Within r²SCAN, the triclinic RhSc6Bi8Sr16TlO48 (-111) surface (No. 2) is found to have a surface formation energy of 1.23 J/m^2.
Within r²SCAN, the monoclinic BeCu2SiTe4 (010) surface (No. 7) is found to have a surface formation energy of 0.27 J/m^2.
orthorhombic BiSc3As (No. 62) was studied in r²SCAN, where its Wulff-shape surface energy Σγ_hkl A_hkl/ΣA_hkl equals 0.95 J/m^2, its area fraction of the dominant facet family in the Wulff shape equals 25 %, its flatness of the equilibrium crystal habit equals 1.03, its elongation of the Wulff shape equals 1.07, its sphericity of the Wulff shape equals 0.95 and its energy of formation of a 5 nm nanocrystal equals -0.851 eV per atom.
Within HSE06, monoclinic CuLi2Cs3SeS2 (No. 11) is found to have a computed minimum direct energy gap of 3.18 eV and a computed band gap with SOC of 3.11 eV.